- zinc-blende indium phosphide (space group F-43m, No. 216), gold at the indium position (AuIn), charge +1, spin 3/2, about Td symmetry, nucleus: In with 4 P at 2.56 Å, 7.24 Å from the atom with the most spin, mean of 12 alike: PBEsol on HSE06 geometries (remark: the ground state is unsure; a mean over unlike nuclei or directions; not a gapped ground state in this method; the isotropic part lacks core polarization) isotropic hyperfine coupling constant a<sub>iso</sub> for ¹¹⁵In -0.58 MHz, anisotropic ¹¹⁵In hyperfine interaction constant b (A∥ = a + 2b) 0.63 MHz
- c-indium oxide, complex of zirconium at the indium position and magnesium at the indium position (ZrIn–MgIn), charge +1, spin 1/2, on the In site with 6 O at a mean 2.18 Å and the In site with 6 O at a mean 2.19 Å, about C1 symmetry, nucleus: In with 6 O at 2.12 to 2.32 Å, 4.82 Å from the atom with the most spin: PBEsol on HSE06 geometries (remark: the isotropic part lacks core polarization) isotropic hyperfine coupling constant a<sub>iso</sub> for ¹¹⁵In -73.6 MHz, anisotropic ¹¹⁵In hyperfine interaction constant b (A∥ = a + 2b) 2.70 MHz
- IGZO (space group P2/m, No. 10), complex of an oxygen-site vacancy and an oxygen-site vacancy (VO–VO), Ga and Zn ordered in rows, charge +1, spin 1/2, on the O site with 3 In and 1 Zn at a mean 2.12 Å and the O site with 3 In and 1 Zn at a mean 2.12 Å, about C2h symmetry, nucleus: In with 5 O at 2.12 to 2.20 Å, with the most spin, mean of 2 alike: PBEsol on HSE06 geometries (remark: this charge is never the stable one; the isotropic part lacks core polarization) isotropic hyperfine coupling constant a<sub>iso</sub> for ¹¹⁵In 963 MHz, anisotropic ¹¹⁵In hyperfine interaction constant b (A∥ = a + 2b) 20.9 MHz